r2SCAN meta-GGA predicts that orthorhombic Al₁₀Ru₂Sr (space group Cmcm) has an elastic constant (C44) of 70.5 GPa, an elastic constant (C55) of 70.4 GPa and an elastic constant (C66) of 59.5 GPa.
r2SCAN meta-GGA gives NaAlNpO5 (space group C2/c) a formation energy of -2.91 eV per atom.